First-principles data

Q: What does HSE06 give for cesium oxotetrafluorovanadate(V) (No. 14)?
A: The calculated band gap is 5.43 eV.

Task: estimate the HSE06 result for KAgS (No. 63).
Answer: calculated band gap 2.99 eV

Task: estimate the HSE06 result for Sr5Hg7Ti12O36 (Imm2).
Answer: calculated band gap 3.40 eV

Q: What does HSE06 give for TiVN3 (Cc)?
A: The calculated band gap is 2.25 eV.

Task: estimate the r2SCAN+D4 result for zirconium oxysulfate (No. 15).
Answer: calculated band gap 3.92 eV

Q: What does HSE06 give for sodium cyanate (No. 160)?
A: The calculated band gap is 5.92 eV.

Q: What does r²SCAN give for CuBe$_2$BS$_4$ (No. 31)?
A: The calculated band gap is 2.81 eV.

Q: What does HSE06 give for K$_2$AgAsCl$_6$ (No. 225)?
A: The calculated band gap is 2.11 eV.

Q: What does HSE06 give for CsGaH$_4$ (No. 44)?
A: The calculated band gap is 6.02 eV.

Q: What does r²SCAN give for Hg5Cl4 (C2/m)?
A: The calculated band gap is 2.42 eV.

Task: estimate the HSE06 result for NaAlSi$_3$O$_8$ (No. 7).
Answer: calculated band gap 6.94 eV

Task: estimate the HSE06 result for CsPb$_2$F$_5$ (No. 139).
Answer: calculated band gap 4.77 eV

Q: What does HSE06 give for Hg2Zn2(SO4)3 (C2/c)?
A: The calculated band gap is 4.00 eV.

Q: What does DD-r2SCANH with spin-orbit coupling give for ordered Mg$_{0.5}$Hg$_{1.5}$F$_3$ (No. 155)?
A: The calculated band gap is 5.41 eV.

Task: estimate the G0W0 with spin-orbit coupling result for bismuth titanate (No. 9).
Answer: calculated band gap 3.68 eV
In experiments on Bi4Ti3O12 (phase not stated), the band gap is 3.2 eV.

Q: What does HSE06 give for KCa4As3 (P4/mmm)?
A: The calculated band gap is 0.85 eV.

Q: What does HSE06 give for BaCdSbH (No. 164)?
A: The calculated band gap is 1.30 eV.

Task: estimate the HSE06 result for Cd$_7$Te$_6$Br$_2$ (No. 115).
Answer: calculated band gap 1.64 eV

Task: estimate the HSE06 result for forsterite (magnesium orthosilicate).
Answer: calculated band gap 6.69 eV
When it is measured, the optical gap is 7.5 eV (forsterite, single crystal, onset of absorption, possibly excitonic, band gap may be higher, optical transmission).

Task: estimate the HSE06+D3 result for antimony triselenide (No. 164).
Answer: calculated band gap 0.22 eV
In the lab, Sb2Se3 (phase not stated) shows a band gap of 1.2 eV (direct, approximate value).

Q: What does G0W0 with spin-orbit coupling give for magnesium indium selenide (No. 166)?
A: The calculated band gap is 1.61 eV.

Q: What does HSE06 give for Hg$_2$SnCl$_6$ (No. 148)?
A: The calculated band gap is 3.65 eV.

Q: What does r2SCAN+rVV10 give for Na$_2$PdP$_2$O$_7$ (No. 2) (non-spin-polarized)?
A: The calculated band gap is 2.46 eV.

Task: estimate the HSE06 result for sodium ditungstate (No. 36).
Answer: calculated band gap 3.56 eV